Calculated properties

baddeleyite (zirconium oxide), Cl-for-O substitution paired with a Ta-for-Zr substitution, charge 0, spin 1, on the O site with 3 Zr at a mean 2.09 Å, about C1 symmetry, nucleus: O with 1 Ta at 2.10 Å and 3 Zr at 2.14 to 2.27 Å, 2.1 Å from the atom with the most spin
functional: HSE06
principal component of A(¹⁷O) with the smallest absolute value: 1.30 MHz
¹⁷O principal hyperfine coupling constant (middle by magnitude): -5.81 MHz
principal component of A(¹⁷O) with the largest absolute value: 6.49 MHz
core-polarization contribution to the ¹⁷O isotropic hyperfine coupling constant: 2.21 MHz

o-hafnium dioxide (space group Pca21), Ti-for-Hf substitution, charge -1, spin 1/2, about C1 symmetry, nucleus: O with 3 Hf at 2.09 to 2.20 Å and 1 Ti at 2.18 Å, 2.18 Å from the atom with the most spin
functional: HSE06
remark: the electron may be partly the host's own
principal component of A(¹⁷O) with the smallest absolute value: -2.26 MHz
¹⁷O principal hyperfine coupling constant (middle by magnitude): 3.41 MHz
principal component of A(¹⁷O) with the largest absolute value: 4.30 MHz
core-polarization contribution to the ¹⁷O isotropic hyperfine coupling constant: 0.29 MHz